According to PBE0, In2SbAs [I2_12_12_1, No. 24] (remark: doubtful: it includes the strain energy of another functional's geometry) has an energy difference ΔE with respect to the P-4m2 arrangement having 33% dissimilar-atom pairs of -7.316 meV atom⁻¹. At the WC level, Ga2PSb [P-4m2] (P-4m2 order with 50% unlike pairs) (remark: doubtful: it includes the strain energy of another functional's geometry) shows an energy difference ΔE with respect to the P-4m2 arrangement having 33% dissimilar-atom pairs of 3.678 meV atom⁻¹.